Simulation summary

Within PBEsol (partly with r2SCAN force constants) + T-matrix and Boltzmann transport, B on the C site (B_{C}) in 4H-SiC (4H structure, k site of the C sublattice, charge-neutral, 1 unpaired spin, 1E20 defects/cm3) (remark: the same calculation in r2SCAN missed its lab check; leaves out scattering by the defect's spin or reorientation; rough, as its electronic state depends on the k-points; the force constants are rough; sensitive to a small gap between the defect's levels) is found to have an avg. phonon-defect scattering rate (ΔIFC only, f = 2 THz) of 0.45 ns⁻¹, an avg. phonon-defect scattering rate (ΔIFC only, f = 3 THz) of 2.3 ns⁻¹, an avg. phonon-defect scattering rate (ΔIFC only, f = 4 THz) of 7.9 ns⁻¹, an avg. phonon-defect scattering rate (ΔIFC only, f = 6 THz) of 48 ns⁻¹, an avg. phonon-defect scattering rate (ΔIFC only, f = 8 THz) of 79 ns⁻¹ and an avg. phonon-defect scattering rate (ΔIFC only, f = 12 THz) of 65 ns⁻¹.